DFT results

Y3Pd3Cu2 (space group Cmcm, No. 63) was studied in r2SCAN meta-GGA, where its E_f equals -0.7 eV atom⁻¹.
TiTaNb2 (space group F-43m, No. 216) was studied in r2SCAN meta-GGA, where its E_f equals 0.1 eV atom⁻¹.
Hf2NiAl3 (space group P63/mmc, No. 194) was studied in r2SCAN meta-GGA, where its E_f equals -0.6 eV atom⁻¹.
Fe4NiPt4 (space group I4/mmm, No. 139) was studied in r2SCAN meta-GGA, where its E_f equals -0.2 eV atom⁻¹.
Within r2SCAN meta-GGA, Y2CoPt3Ge4 (space group P-4m2, No. 115) is found to have an E_f of -0.9 eV atom⁻¹.
Within r²SCAN+rVV10, Ba3Si2N2 (space group P21/m, No. 11) is found to have an E_f of -0.9 eV atom⁻¹.
Within r2SCAN meta-GGA, La2RhGe2 (space group C2/m, No. 12) is found to have an E_f of -1.0 eV atom⁻¹.
Within r2SCAN meta-GGA, SrCe2N3 (space group P63/mmc, No. 194) is found to have an E_f of -1.5 eV atom⁻¹.
MnSn5Br12 (space group C2/m, No. 12) was studied in r²SCAN+U+rVV10, where its E_f equals -0.9 eV atom⁻¹.
Within r2SCAN meta-GGA, Sr2Ga2Al (space group C2/m, No. 12) is found to have an E_f of -0.4 eV atom⁻¹.
Within r2SCAN meta-GGA, La2Cu2Ge3 (space group Cmcm, No. 63) is found to have an E_f of -0.7 eV atom⁻¹.
Ni5PdS8 (space group F-43m, No. 216) was studied in r2SCAN meta-GGA, where its E_f equals -0.4 eV atom⁻¹.
Within r2SCAN meta-GGA, RbTl2PuF6 (space group P21/c, No. 14) is found to have an E_f of -3.0 eV atom⁻¹.
K3Y2BiO6 (space group C2/m, No. 12) was studied in r2SCAN meta-GGA, where its E_f equals -2.5 eV atom⁻¹.
ScHf3Co4 (space group Pmmm, No. 47) was studied in r2SCAN meta-GGA, where its E_f equals -0.4 eV atom⁻¹.
Within r²SCAN+rVV10, HgAl2Po4 (space group I-4, No. 82) is found to have an E_f of -0.2 eV atom⁻¹.
Within r2SCAN meta-GGA, ZrSe (space group P63/mmc, No. 194) is found to have an E_f of -1.4 eV atom⁻¹.
Na2HgIn2Cl6 (space group C2/m) was studied in r²SCAN+rVV10, where its E_f equals -1.4 eV atom⁻¹.
Within r2SCAN meta-GGA, Rb2YOsO6 (space group Fm-3m, No. 225) is found to have an E_f of -2.1 eV atom⁻¹.
Mo4Fe2N (space group Fd-3m, No. 227) was studied in r2SCAN meta-GGA, where its E_f equals -0.1 eV atom⁻¹.
La4Mg3Pd (space group P4/mmm) was studied in r2SCAN meta-GGA, where its E_f equals -0.3 eV atom⁻¹.
Within r2SCAN meta-GGA, EuHfO3 (space group Imma, No. 74) is found to have an E_f of -3.6 eV atom⁻¹.
Within r2SCAN meta-GGA, CaFeAuP (space group P4/nmm, No. 129) is found to have an E_f of -0.7 eV atom⁻¹.
Within r²SCAN+rVV10, K4SnSiSe6 (space group P1, No. 1) is found to have an E_f of -1.1 eV atom⁻¹.